Computed values

Calculations on an O atom (bonded to 2 In and 1 Ga at 1.83 to 2.19 Å) in amorphous InGaZnO4 of low density (5.53 g/cm³) (defect-free, quenched sample 5) with r2SCAN with semicore states (remark: such values missed their lab check; a learned potential made the glass) yield a ¹⁷O quadrupolar coupling constant C_Q of 5.26 MHz.